| Compound | Symmetry | Case | Theory | Calculated electronic band gap [eV] | experimental value |
|---|---|---|---|---|---|
| rhombohedral LaGaO3 | R-3c | - | PBE0 | 5.80 | LaGaO3 (orthorhombic perovskite, Pnma): band gap = 4.4 eV |
| Al5GaN6 | P31m | (10-10) surface, 4.7 Å film | HSE06@PBE | 3.16 | - |